Within r2SCAN+rVV10, Rb2Pu3S6 (C2/m) is found to have an energy of formation of -1.92 eV per atom.

Ag$_3$CuY$_4$ (P4/mmm) was studied in r2SCAN, where its energy of formation equals -0.29 eV per atom.

Ba$_8$CuNi$_2$ (C2/m) was studied in r2SCAN, where its energy of formation equals 0.09 eV per atom.

Within r2SCAN, BiF$_5$Sn (C2/c) is found to have an energy of formation of -2.43 eV per atom.

Within r2SCAN, Fe$_4$LaZn$_8$ (I4/mmm) is found to have an energy of formation of -0.07 eV per atom.

Hf2ZrSi2 (P4/mbm) was studied in r2SCAN, where its energy of formation equals -0.85 eV per atom.

TiCoBi (F-43m) was studied in r2SCAN, where its energy of formation equals -0.27 eV per atom.

Within r2SCAN+U, Ba$_3$NiO$_9$Ta$_2$ (P$\bar{3}$m1) is found to have an energy of formation of -3.14 eV per atom.